DFT results

hexagonal tungsten monocarbide (P-6m2) (WC-type structure, in shear on (0001) along [2-1-10], other stresses relaxed) was studied in r2SCAN meta-GGA, where its change in volume when sheared to 1.4% strain equals 0.0 %, its change in volume when sheared to 3.5% strain equals 0.1 %, its change in volume when sheared to 7% strain equals 0.4 %, its change in volume when sheared to 10.5% strain equals 0.8 % and its change in volume when sheared to 14% strain equals 1.4 %.
An ordered alloy with Al on 1 of 8 In sites in InP (F-43m) (neutral In7AlP8 cell of symmetry F-43m, in shear on (111) along [11-2], other stresses relaxed) was studied in r2SCAN meta-GGA, where its change in volume when sheared to 1.4% strain equals 0.0 %, its change in volume when sheared to 3.5% strain equals 0.0 %, its change in volume when sheared to 7% strain equals -0.2 %, its change in volume when sheared to 10.5% strain equals -0.3 %, its change in volume when sheared to 14% strain equals -0.6 % and its change in volume when sheared to 17.5% strain equals -1.0 %.
Within r2SCAN meta-GGA, an ordered alloy formed by replacing 1 out of every 16 W atoms with Ga in wolfram (Im-3m) (neutral W15Ga cell of symmetry Pm-3m, in tension along [100], other stresses relaxed) is found to have a volumetric strain at a tensile strain of 15% of 4.3 % and a volumetric strain at a tensile strain of 17.5% of 4.3 %.
Within r2SCAN meta-GGA, hexagonal boron nitride (P6_3mc) (wurtzite structure, in tension along [0001], other stresses relaxed) is found to have a volumetric strain at a tensile strain of 1% of 0.9 %, a volumetric strain at a tensile strain of 2.5% of 2.2 %, a volumetric strain at a tensile strain of 5% of 4.5 %, a volumetric strain at a tensile strain of 7.5% of 6.7 %, a volumetric strain at a tensile strain of 8.8% of 7.8 % and a volumetric strain at a tensile strain of 10% of 8.9 %.
cubic cobalt monoaluminide (Pm-3m) (under a constant hydrostatic pressure of 4 GPa, in tension along [111], other stresses relaxed, stress and strain counted from the hydrostatic state) was studied in r2SCAN meta-GGA (remark: run without spin, though a magnetic state lies lower at the highest stress), where its volumetric strain at a tensile strain of 15% equals 8.8 %, its volumetric strain at a tensile strain of 17.5% equals 10.1 %, its volumetric strain at a tensile strain of 20% equals 11.4 %, its volumetric strain at a tensile strain of 22.5% equals 12.6 %, its volumetric strain at a tensile strain of 25% equals 13.8 % and its volumetric strain at a tensile strain of 27.5% equals 15.0 %.
tetragonal titanium trialuminide (I4/mmm) (D022 structure, in tension along [001], other stresses relaxed) was studied in r2SCAN meta-GGA, where its volumetric strain at a tensile strain of 15% equals 12.1 %, its volumetric strain at a tensile strain of 17.5% equals 14.4 % and its volumetric strain at a tensile strain of 20% equals 16.7 %.
An ordered alloy formed by replacing 1 out of every 16 Ru atoms with Cu in elemental ruthenium (P6_3/mmc) (neutral Ru15Cu cell of symmetry P-6m2, in tension along [0001], other stresses relaxed) was studied in r2SCAN meta-GGA (remark: run without spin, though a magnetic state lies lower at the highest stress), where its volumetric strain at a tensile strain of 1% equals 0.5 %, its volumetric strain at a tensile strain of 2.5% equals 1.3 %, its volumetric strain at a tensile strain of 5% equals 2.8 %, its volumetric strain at a tensile strain of 7.5% equals 4.3 %, its volumetric strain at a tensile strain of 8.8% equals 5.0 % and its volumetric strain at a tensile strain of 10% equals 5.7 %.
Within r2SCAN meta-GGA, cubic barium difluoride (Fm-3m) (fluorite-type structure, in shear on (111) along [11-2], other stresses relaxed) (remark: past the first instability in r2SCAN) is found to have a change in volume when sheared to 28% strain of 0.1 %, a change in volume when sheared to 31.5% strain of 0.6 % and a change in volume when sheared to 35% strain of 1.4 %.
Within r2SCAN meta-GGA, hexagonal Ti2AlN (P6_3/mmc) (MAX-phase structure, in shear on (0001) along [2-1-10], other stresses relaxed) is found to have a change in volume when sheared to 1.4% strain of 0.0 %, a change in volume when sheared to 3.5% strain of 0.1 %, a change in volume when sheared to 7% strain of 0.4 %, a change in volume when sheared to 10.5% strain of 0.8 %, a change in volume when sheared to 12.2% strain of 1.1 % and a change in volume when sheared to 14% strain of 1.4 %.
An ordered alloy formed by replacing 1 out of every 8 N atoms with C in aluminium nitride (P6_3mc) (wurtzite structure, neutral Al8N7C cell of symmetry Cm, in tension along [0001], other stresses relaxed) was studied in r2SCAN meta-GGA (remark: the structure may change to another form before the highest stress; the cell distorts with no load, and only one orientation of that was followed), where its volumetric strain at a tensile strain of 5.9% equals 3.1 %, its volumetric strain at a tensile strain of 8.4% equals 4.9 %, its volumetric strain at a tensile strain of 10.9% equals 6.9 %, its volumetric strain at a tensile strain of 13.4% equals 9.1 % and its volumetric strain at a tensile strain of 15.9% equals 11.4 %.
Within r2SCAN meta-GGA, NiSi2 (Fm-3m) (fluorite-type structure, in tension along [100], other stresses relaxed) is found to have a volumetric strain at a tensile strain of 15% of 4.3 %, a volumetric strain at a tensile strain of 17.5% of 5.3 %, a volumetric strain at a tensile strain of 20% of 6.3 %, a volumetric strain at a tensile strain of 22.5% of 7.4 %, a volumetric strain at a tensile strain of 25% of 8.4 % and a volumetric strain at a tensile strain of 27.5% of 9.4 %.
IrSi (Pnma) (MnP-type structure, axes b < a < c, in tension along [001], other stresses relaxed) was studied in r2SCAN meta-GGA, where its volumetric strain at a tensile strain of 15% equals 2.9 %, its volumetric strain at a tensile strain of 17.5% equals 3.7 %, its volumetric strain at a tensile strain of 18.8% equals 4.0 % and its volumetric strain at a tensile strain of 20% equals 4.2 %.
Within r2SCAN meta-GGA, an ordered alloy formed by replacing 1 out of every 16 Ge atoms with Al in germanium (Fd-3m) (neutral Ge15Al cell of symmetry F-43m, in shear on (111) along [11-2], other stresses relaxed) is found to have a change in volume when sheared to 21% strain of -0.7 %, a change in volume when sheared to 24.5% strain of -1.1 %, a change in volume when sheared to 28% strain of -1.6 %, a change in volume when sheared to 31.5% strain of -2.2 % and a change in volume when sheared to 35% strain of -2.9 %.
Within r2SCAN meta-GGA, cubic trinickel silicide (Pm-3m) (L12 structure, in tension along [100], other stresses relaxed) (remark: run without spin, though a magnetic state lies lower at the highest stress; past the first instability in r2SCAN) is found to have a volumetric strain at a tensile strain of 35% of 20.2 %.
Co (P63/mmc) (in biaxial tension in (10-10), equal strains in the plane, free along its normal) was studied in DFT (PBEsol), where its relative volume change at 0.8% biaxial strain equals 1.0 %, its relative volume change at 2% biaxial strain equals 2.5 %, its relative volume change at 4% biaxial strain equals 5.0 % and its relative volume change at 6% biaxial strain equals 7.6 %.
An ordered alloy formed by replacing 1 out of every 16 Mo atoms with Pd in molybdenum (Im-3m) (neutral Mo15Pd cell of symmetry Pm-3m, in tension along [100], other stresses relaxed) was studied in r2SCAN meta-GGA, where its volumetric strain at a tensile strain of 1% equals 0.4 %, its volumetric strain at a tensile strain of 2.5% equals 1.0 %, its volumetric strain at a tensile strain of 5% equals 2.0 %, its volumetric strain at a tensile strain of 7.5% equals 3.0 %, its volumetric strain at a tensile strain of 10% equals 3.7 % and its volumetric strain at a tensile strain of 11.2% equals 4.0 %.
An ordered alloy formed by replacing 1 out of every 16 Si atoms with Te in elemental silicon (Fd-3m) (neutral Si15Te cell of symmetry R3m, in shear on (111) along [11-2], other stresses relaxed) was studied in r2SCAN meta-GGA (remark: the structure may change to another form before the highest stress; the cell distorts with no load, and only one orientation of that was followed; a metastable form, as the cell has a lower one with no load), where its change in volume when sheared to 10.5% strain equals -0.2 %, its change in volume when sheared to 14% strain equals -0.4 %, its change in volume when sheared to 17.5% strain equals -0.8 %, its change in volume when sheared to 21% strain equals -1.3 %, its change in volume when sheared to 24.5% strain equals -1.9 % and its change in volume when sheared to 28% strain equals -2.5 %.
BeSe (F-43m) (in tension along [110], other stresses relaxed) was studied in r2SCAN meta-GGA, where its volumetric strain at a tensile strain of 15% equals 7.6 %, its volumetric strain at a tensile strain of 17.5% equals 8.7 %, its volumetric strain at a tensile strain of 20% equals 9.7 %, its volumetric strain at a tensile strain of 22.5% equals 10.7 %, its volumetric strain at a tensile strain of 25% equals 11.7 % and its volumetric strain at a tensile strain of 27.5% equals 12.5 %.
Within r2SCAN meta-GGA, orthorhombic Rh2Si (Pnma) (Co2Si-type structure, axes b < a < c, in shear on (010) along [100], other stresses relaxed) is found to have a change in volume when sheared to 15.8% strain of 1.4 % and a change in volume when sheared to 17.5% strain of 1.6 %.
hexagonal carborundum (P6_3mc) (6H polytype, in tension along [0001], other stresses relaxed) was studied in r2SCAN meta-GGA, where its volumetric strain at a tensile strain of 1% equals 0.8 %, its volumetric strain at a tensile strain of 2.5% equals 2.1 %, its volumetric strain at a tensile strain of 5% equals 4.4 %, its volumetric strain at a tensile strain of 7.5% equals 6.7 %, its volumetric strain at a tensile strain of 10% equals 9.1 % and its volumetric strain at a tensile strain of 12.5% equals 11.5 %.
BAs (F-43m) (in tension along [221], other stresses relaxed) was studied in r2SCAN meta-GGA, where its volumetric strain at a tensile strain of 1% equals 0.8 %, its volumetric strain at a tensile strain of 2.5% equals 2.0 %, its volumetric strain at a tensile strain of 5% equals 4.0 %, its volumetric strain at a tensile strain of 7.5% equals 6.1 %, its volumetric strain at a tensile strain of 10% equals 8.1 % and its volumetric strain at a tensile strain of 12.5% equals 10.2 %.
Within r2SCAN meta-GGA, an ordered alloy formed by replacing 1 out of every 16 Cu atoms with Mn in copper (Fm-3m) (neutral Cu15Mn cell of symmetry Im-3m, in tension along [110], other stresses relaxed) is found to have a volumetric strain at a tensile strain of 1% of 0.3 %, a volumetric strain at a tensile strain of 2.5% of 0.7 %, a volumetric strain at a tensile strain of 5% of 1.2 %, a volumetric strain at a tensile strain of 6.2% of 1.4 %, a volumetric strain at a tensile strain of 6.9% of 1.4 % and a volumetric strain at a tensile strain of 7.5% of 1.5 %.
Within r2SCAN meta-GGA, cubic vanadium(IV) carbide (Fm-3m) (in tension along [111], other stresses relaxed) (remark: run without spin, though a magnetic state lies lower at the highest stress; past the first instability in r2SCAN) is found to have a volumetric strain at a tensile strain of 25% of 12.8 %, a volumetric strain at a tensile strain of 27.5% of 13.7 %, a volumetric strain at a tensile strain of 30% of 14.7 %, a volumetric strain at a tensile strain of 32.5% of 15.3 %, a volumetric strain at a tensile strain of 35% of 15.6 % and a volumetric strain at a tensile strain of 37.5% of 15.8 %.
cubic columbium carbide (Fm-3m) (in tension along [110], other stresses relaxed) was studied in r2SCAN meta-GGA, where its volumetric strain at a tensile strain of 1% equals 0.5 %, its volumetric strain at a tensile strain of 2.5% equals 1.3 %, its volumetric strain at a tensile strain of 5% equals 2.6 % and its volumetric strain at a tensile strain of 7.5% equals 3.9 %.